Simulation summary

amorphous InGaZnO4 (cooled at 3 K/ps), O atom (neighbours Ga at 1.83 Å (which has 4 O), In at 2.20 Å (5 O), In at 2.26 Å (6 O), In at 2.42 Å (6 O); 3.34 Å from the defect) at an O vacancy (charge +1; the missing O was bonded to 2 In and 1 Ga; nearest metals In at 2.0 Å, Ga at 2.0 Å, In at 2.1 Å, Ga at 3.3 Å and Zn at 3.5 Å) by r2SCAN meta-GGA (remark: not checked against measurements; a learned potential made the glass; it may ionize in a larger cell; this form is never the stable one in HSE06) → isotropic ¹⁷O hyperfine coupling -49.7 MHz, principal ¹⁷O hyperfine value (smallest in size) -40.9 MHz, principal ¹⁷O hyperfine value (middle in size) -41.2 MHz, principal ¹⁷O hyperfine value (largest in size) -67.1 MHz